DFT results

Formula & Symmetry & System & Method & Remark & E$_{vac}$ − E$_{CBM}$ [eV] \\
\hline
RbCl$_2$F & Cm & (010)-oriented surface, thickness t = 6.9 Å & GAM & - & 3.4 \\
Li4ZnN2 & R-3m & (11-20) surface, 7.2 Å film & mBEEF & - & 2.4 \\
Bi$_2$S$_2$Se & Immm & (010)-oriented surface, thickness t = 11.1 Å & r2SCAN & - & 4.0 \\
SrHN & Cmcm & (010) surface, 12.6 Å film & LDA & - & 1.9 \\
iridium fluoride (IrF$_3$) & R$\bar{3}$c & (11$\bar{2}$0)-oriented surface, thickness t = 7.4 Å & PBEsol & - & 6.5 \\
calcium bismuth oxide (CaBi$_2$O$_4$) & C2/m & (001)-oriented surface, thickness t = 12.2 Å & HSE03 & - & 3.1 \\
ordered In$_{0.4}$Al$_{0.6}$Sb & Imm2 & (100)-oriented surface, thickness t = 8.9 Å & SCAN+rVV10 & - & 4.0 \\
gallium aluminum selenide (GaAlSe$_3$) & - & neutral selenium vacancy defect (VSe) (next to 2 Al and 1 Ga) in a sheet, 60-atom host supercell & r2SCAN & doubtful & 4.0 \\
strontium cadmium antimonide (Sr$_2$CdSb$_2$) & Cmc2$_1$ & (100)-oriented surface, thickness t = 9.5 Å & HSE06 & - & 3.0 \\
barium vanadium oxide (BaV$_2$O$_6$) & P2$_1$/c & (010)-oriented surface, thickness t = 10.6 Å & LDA+U & - & 4.2 \\
ordered Mg$_{0.2}$Cd$_{0.4}$Zn$_{0.4}$Se & R3m & (11$\bar{2}$0)-oriented surface, thickness t = 8.3 Å & LDA & - & 4.4 \\
K$_2$RbH$_2$F & I4/mmm & (110)-oriented surface, thickness t = 11.2 Å & HSE06 & - & 0.6 \\
La3NPSb & P21/m & (010) surface, 12.9 Å film & r2SCAN & - & 2.5 \\
clinopyroxene FeCaGe$_2$O$_6$ & - & (001)-oriented surface, thickness t = 5.2 Å & PBEsol & - & 4.3 \\
HgGeSe & P2$_1$/m & (010)-oriented surface, thickness t = 5.9 Å & HSE06 & - & 3.7 \\
bismuth oxide (Bi$_2$O$_3$) & Pbcn & (010)-oriented surface, thickness t = 7.8 Å & r²SCAN+D4 & - & 2.0 \\
FeBaTeO$_6$ & P312 & (11$\bar{2}$0)-oriented surface, thickness t = 5.1 Å & HSE06 & - & 4.8 \\
Al$_3$As$_2$Sb & P6$_3$mc & (10$\bar{1}$0)-oriented surface, thickness t = 7.1 Å & PBEsol & - & 3.9 \\
rubidium scandium oxide (RbScO$_2$) & - & (110) surface slab, thickness: approx. 10 Å, indexing: ordered cell, substitution: K for outermost Rb & PBEsol & - & 1.6 \\
BaTiV2O8 & C2/m & (110) surface, 14.1 Å film & HSE06 & - & 3.5 \\
KCd2Zn2As3 & R-3m & (11-20) surface, 8.4 Å film & r2SCAN & - & 3.3 \\
ordered K$_{0.5}$Na$_{0.5}$CuTe & P$\bar{3}$m1 & (11$\bar{2}$0)-oriented surface, thickness t = 11.0 Å & PBEsol & - & 2.9 \\
AsS$_2$ & - & neutral sulfur vacancy defect (VS) (next to 2 As) in a sheet, 30-atom host supercell & PBEsol & doubtful & 3.9 \\
ordered Ba$_{0.5}$Ca$_{1.5}$Ge & Pmc2$_1$ & (110)-oriented surface, thickness t = 8.6 Å & r²SCAN+D3(BJ) & - & 2.0 \\